With r2SCAN, we obtain for a tin substitutional on aluminum (SnAl) in Al2 Si2 Sr3 (C2/m, no. 12) (substitution level 1/10) a ΔE_sub of -0.20 eV.
Calculations on a hafnium substitutional on titanium (HfTi) (site 2 of 2) in Th2S3-type Ti2O3 (Pnma, no. 62) (substitution level 1/16) with PBEsol yield a ΔE_sub of -0.23 eV.
With HSE06, we obtain for Cd substituting for Ga (site 2 of 2) in MgZrGa6 (P4/mmm) (1 in 24) a ΔE_sub of 0.40 eV.
With MACE-MPA-0 (machine-learned potential), we obtain for an arsenic substitutional on zinc (AsZn) in Cu2 Se4 Si1 Zn1 (Pmn21, no. 31) (substitution level 1/4) a ΔE_sub of 2.34 eV.
Calculations on a rhenium substitutional on copper (ReCu) in wurtz-stannite MgCu2SiS4 (substitution level 1/8) with PBEsol yield a ΔE_sub of 4.56 eV.
With r2SCAN, we obtain for a rhodium substitutional on cobalt (RhCo) (site 2 of 2) in Co4 La1 Y1 (Pmmm, no. 47) (substitution level 1/16) (remark: doubtful) a ΔE_sub of -0.96 eV.
Calculations on an iodine substitutional on sulfur (IS) (site 7 of 8) in S8 Sn3 Ti1 (P3m1, no. 156) (substitution level 1/24) with r²SCAN+rVV10 yield a ΔE_sub of 0.76 eV.
With PET-OMat-S (machine-learned potential), we obtain for a cobalt substitutional on nickel (CoNi) in Cu1 Ni1 P1 (F-43m, no. 216) (substitution level 1/8) a ΔE_sub of 0.14 eV.